- InGaZnO4 (amorphous, low density, 5.24 g/cm³), O atom (bonded to 1 In, 1 Ga and 1 Zn; 3.87 Å from the defect) at interstitial H (charge -1; as H on metal; nearest metals In at 1.8 Å, In at 2.9 Å, Zn at 3.3 Å, In at 3.4 Å and Zn at 3.5 Å): LAK on r²SCAN geometries (remark: such values missed their lab check; a learned potential made the glass; usually not the lowest form at this charge) ¹⁷O NMR quadrupolar coupling parameter C_Q 3.22 MHz